Calculated properties

With CCSD(T)//ωB97X-D3(BJ), we obtain for gaseous Ir(allyl)2 (name: bis(allyl)iridium) (remark: not checked against measurements) a vertical ionization energy of 7.35 eV, an adiabatic ionization energy of 6.68 eV, a vertical electron affinity of 1.22 eV, an adiabatic electron affinity of 1.48 eV and an anion vertical detachment energy of 1.62 eV.
With ωB97M-V//ωB97X-D3(BJ), we obtain for gaseous ReO2(OMe) (name: methoxodioxorhenium) (remark: not checked against measurements) a vertical ionization energy of 9.37 eV, an adiabatic ionization energy of 9.16 eV, a vertical electron affinity of 1.08 eV and an adiabatic electron affinity of 1.71 eV.
With ωB97M-V//ωB97X-D3(BJ), we obtain for gaseous Sn(tBu)(NMe2)2 (name: (tert-butyl)bis(dimethylamido)tin) (remark: not checked against measurements) a vertical ionization energy of 6.60 eV, an adiabatic ionization energy of 5.95 eV, a vertical electron affinity of 1.38 eV, an adiabatic electron affinity of 2.05 eV and an anion vertical detachment energy of 2.38 eV.
Calculations on gaseous InHFCl (name: chlorofluorohydridoindium) with PBE0-D3(BJ)//ωB97X-D3(BJ) (remark: not checked against measurements) yield a vertical ionization energy of 11.45 eV, an adiabatic ionization energy of 10.91 eV, a vertical electron affinity of 0.40 eV, an adiabatic electron affinity of 1.64 eV and an anion vertical detachment energy of 2.66 eV.
Calculations on gaseous HfH2 (name: hafnium dihydride) with r2SCAN-D4//ωB97X-D3(BJ) (remark: not checked against measurements) yield a vertical ionization energy of 7.36 eV, an adiabatic ionization energy of 7.07 eV, a vertical electron affinity of 0.60 eV, an adiabatic electron affinity of 0.63 eV and an anion vertical detachment energy of 0.75 eV.
Calculations on gaseous toluene with B2GP-PLYP-D3(BJ)//ωB97X-D3(BJ) yield a vertical ionization energy of 8.91 eV and an adiabatic ionization energy of 8.71 eV.
With B2GP-PLYP-D3(BJ)//ωB97X-D3(BJ), we obtain for gaseous MgBr(NH2) (name: amidobromomagnesium) (remark: not checked against measurements) a vertical ionization energy of 9.14 eV, an adiabatic ionization energy of 8.87 eV, a vertical electron affinity of 0.19 eV, an adiabatic electron affinity of 0.66 eV and an anion vertical detachment energy of 1.38 eV.
With B2GP-PLYP-D3(BJ)//ωB97X-D3(BJ), we obtain for gaseous PdCp(NH2) (name: amido(cyclopentadienyl)palladium) (remark: not checked against measurements) a vertical ionization energy of 7.34 eV, a vertical electron affinity of 0.85 eV and an adiabatic electron affinity (the anion is rearranged) of 1.43 eV.
With r2SCAN-D4//ωB97X-D3(BJ), we obtain for gaseous Si(NH3) (name: amminesilicon) (remark: not checked against measurements) a vertical ionization energy of 6.67 eV, an adiabatic ionization energy of 6.60 eV, an adiabatic electron affinity (the anion is in loosely held pieces) of 0.65 eV and an anion vertical detachment energy (the anion is in loosely held pieces) of 1.72 eV.
Calculations on gaseous MoO2(OH) (name: hydroxodioxomolybdenum) with r2SCAN-D4//ωB97X-D3(BJ) (remark: not checked against measurements) yield a vertical ionization energy of 9.15 eV, an adiabatic ionization energy of 8.87 eV, a vertical electron affinity of 1.42 eV, an adiabatic electron affinity of 1.66 eV and an anion vertical detachment energy of 1.74 eV.
With ωB97M-V//ωB97X-D3(BJ), we obtain for gaseous SnCl2(OEt) (name: dichloro(ethoxo)tin) (remark: not checked against measurements) a vertical ionization energy of 9.14 eV, a vertical electron affinity of 2.92 eV, an adiabatic electron affinity of 3.82 eV and an anion vertical detachment energy of 4.42 eV.
Calculations on gaseous WHCl (name: chlorohydridotungsten) with CCSD(T)//ωB97X-D3(BJ) (remark: not checked against measurements) yield a vertical ionization energy of 8.34 eV, an adiabatic ionization energy of 8.18 eV, a vertical electron affinity of 1.02 eV, an adiabatic electron affinity of 1.46 eV and an anion vertical detachment energy of 1.99 eV.